Computed values

Within r2SCAN, intermetallic YIn2Sc3Pd6 (space group No. 71) is found to have a B0 of 120 GPa.
Mn substituting for Ni in Zr2NiAl8 (space group P4/mmm) (1 in 4) was studied in SevenNet-l3i5 (machine-learned potential), where its substitutional energy equals 0.85 eV.
Within HSE06, ordered In0.5Ga0.5AlO3 (space group No. 160) is found to have a computed largest energy gap near the Fermi level of 4.120 eV and a computed E_LUMO − E_HOMO of 4.120 eV.
YRu4As6P6 (space group No. 148) was studied in r2SCAN, where its E_form equals -0.58 eV atom⁻¹.
Within r2SCAN+SOC, Cu3SbTe4 (space group No. 121) is found to have a DOS within ~0.4 eV of EF of 0.336 states/eV per atom.
ordered InP0.4As0.6 (space group No. 119) was studied in PBEsol, where its atomic volume equals 27.0 A^3/atom.
Within PBEsol+DMFT, Sr2NiBiO6 (strontium nickel bismuth oxide) (space group No. 139) is found to have a largest long-lived d-shell local moment in the paramagnetic state of 0.228 μB, a highest instantaneous on-site magnetic moment of the d electrons of 1.252 μB and a ratio of the quasiparticle effective mass to the band mass of 1.428.
Within HSE06, Cd4O2SeS (space group No. 82) is found to have a computed electronic band gap of 1.09 eV.
Within vdW-DF3-opt2, a (0 1 0)-oriented surface of ordered Cd0.5Hg0.5S (space group No. 26) (14.3 Å film) (remark: doubtful: it includes the strain energy of another functional's geometry) is found to have a surface energy γ of 0.31 J/m2.
Within HSE06, a neutral vacancy on the Pt sublattice (V_{Pt}) (next to 2 Ga, 8 Pt and 2 Y) in intermetallic YPt6Ga (space group No. 123) (32-atom cell) is found to have a DOS within ~0.4 eV of EF of 0.436 states/eV per atom.
A neutral vacancy on the O sublattice (V_{O}) (site 3 of 3) in KTaO3 (potassium tantalum oxide) (space group No. 65) (30-atom cell, from the pure elements) was studied in WC (remark: doubtful: it includes the strain energy of another functional's geometry), where its E_form equals 6.39 eV.
A (10-10)-oriented surface of InGa3Al2N6 (indium gallium aluminum nitride) (space group No. 157) (9.6 Å film) was studied in N12-SX, where its electron affinity equals 3.25 eV.
A neutral vacancy on the Pd sublattice (V_{Pd}) (site 3 of 7) in intermetallic Pd13Ag3 (space group No. 38) (32-atom cell, Pd-rich) was studied in AM05 (remark: doubtful: it includes the strain energy of another functional's geometry), where its E_form equals 1.80 eV.
Within r2SCAN, Al substituting for Ge in Hf2Ge (space group I4/mcm) (1 in 8) is found to have a DOS within ~0.4 eV of EF of 0.447 states/eV per atom.
Zr4SiC2P (space group No. 187) was studied in PET-OMat-S (machine-learned potential), where its E_form equals -0.97 eV atom⁻¹.
The (100) surface of AcZnAsO (space group P4/nmm) (8.3 Å film) was studied in PBEsol, where its computed direct band gap equals 0.982 eV.